First-principles data

We ran r2SCAN-D4//ωB97X-D3(BJ) on the gas-phase ion-pair process e⁻ + Co(CO)2(NO)(N2) → Co(CO)2(N2)⁺ + NO⁻ + e⁻ (remark: not checked against measurements) and found that its thermochemical threshold energy at 0 K is 9.62 eV.
When an inhibitor layer of methanesulfonic acid (bound by MeSO3H → CH3SO3* + ½ H2) on clean Mo(110) surface (surface cell area 1.54 nm², 0.7 molecules nm⁻²) is calculated with r2SCAN+rVV10, the fraction of the surface covered by the molecules' van der Waals spheres is 0.13, the diameter of the widest opening is 10.3 Å and the mean height of the molecules' top atoms above the surface is 4.8 Å.
We ran rev-vdW-DF2 on interstitial Cl in the subsurface of Al-terminated θ-CuAl2(001) (Cl areal density 1.4 nm⁻², energetically preferred site in the top 2.15 Å of the solid) and found that its height of Cl above the clean surface's top atoms is -1.14 Å, its distance from Cl to the nearest Al is 2.22 Å and its Bader charge of Cl is -1.11 e.
When adsorbed atomic O on the (0001) surface of Ru (ruthenium metal) (P63/mmc) (unreconstructed vicinal (01-19) surface with alternating A and B steps, mean terrace width 10.5 Å, O at the close-packed B step (triangular microfacet), bound to 2 step-edge Ru, one O per 8.1 Å of step length) is calculated with DFT (PBEsol) (remark: converged only to about 0.04 eV), the change in the work function from the clean surface's is 0.18 eV.
When H_O in a-InGaZnO4 (cooling rate 270 K/ps) is calculated with HSE06 hybrid DFT (remark: a learned potential made the glass; not checked against measurements; in r2SCAN it would probably ionise first at some sites), the standard deviation over sites of the lowest single-hop barrier (charge +1, from H on metal to a hydroxyl) is 0.27 eV and the standard deviation over sites of the lowest single-hop barrier (charge +1, H moves among the metals) is 0.57 eV.
When the gas-phase DEA channel AlCl2(NC4H8) + e⁻ → AlCl2 + NC4H8⁻ (ligand: pyrrolidino) is calculated with B2GP-PLYP-D3(BJ)//ωB97X-D3(BJ) (remark: not checked against measurements), the thermochemical threshold energy at 0 K is 3.45 eV.
We ran r2SCAN meta-GGA on Sn on Si's site in 4H-SiC (P63mc) (4H polytype, hexagonal (h) Si site, neutral) and found that its on-site force constant of Sn (softest direction) is 25.4 eV/Å², its on-site force constant of Sn (intermediate direction) is 26.0 eV/Å² and its on-site force constant of Sn (stiffest direction) is 26.0 eV/Å².
We ran r2SCAN meta-GGA on interstitial B diffusion in theta-tantalum mononitride (path: the lowest for long-range travel within one plane) (remark: a rival form or path lies close; not checked against measurements) and found that its migration volume (positive if pressure raises the barrier) is -2.9 Å³, its slope of the migration barrier with tensile biaxial strain in the (001) plane is 144 meV/%, its slope of the migration barrier with tensile strain under uniaxial stress along [100] (minimum over orientations) is -51 meV/% and its slope of the migration barrier with tensile strain under uniaxial stress along [100] (maximum over orientations) is 241 meV/%.